PBEsol on HSE06 geometries gives the Hg_Mg defect in rock-salt magnesia (charge -1, spin 1/2, about Oh symmetry, nucleus: Mg with 6 O at 2.10 to 2.13 Å, 2.97 Å from the atom with the most spin, mean of 12 alike) an e²qQ/h for ²⁵Mg of 2.55 MHz and a net unpaired spin inside the atomic Voronoi polyhedron of 0.005 electrons.
r2SCAN on HSE06 geometries predicts that the Ge_In-Mg_In complex in cubic indium(III) oxide (charge +1, spin 1/2, on the In site with 6 O at a mean 2.18 Å and the In site with 6 O at a mean 2.19 Å, about C1 symmetry, nucleus: Mg with 6 O at 2.09 to 2.28 Å, part of the defect, 2.12 Å from the atom with the most spin) (remark: a lower, rearranged state exists) has an e²qQ/h for ²⁵Mg of 5.78 MHz and a net unpaired spin inside the atomic Voronoi polyhedron of -0.007 electrons.
r2SCAN on HSE06 geometries gives the Mg_Hf-Cu_i complex in m-hafnia (charge +2, spin 1/2, about C1 symmetry, nucleus: Mg with 7 O at 2.02 to 2.44 Å and 1 Cu at 2.49 Å, part of the defect, 2.15 Å from the atom with the most spin) an e²qQ/h for ²⁵Mg of 5.68 MHz and a net unpaired spin inside the atomic Voronoi polyhedron of -0.003 electrons.
PBEsol on HSE06 geometries predicts that the Mg_Ti-H_i complex in rutile titania [P4_2/mnm] (charge 0, spin 1/2, about C1 symmetry, nucleus: Mg with 6 O at 2.02 to 2.09 Å, part of the defect, 2.09 Å from the atom with the most spin) (remark: this charge is never the stable one) has an e²qQ/h for ²⁵Mg of 2.09 MHz and a net unpaired spin inside the atomic Voronoi polyhedron of -0.002 electrons.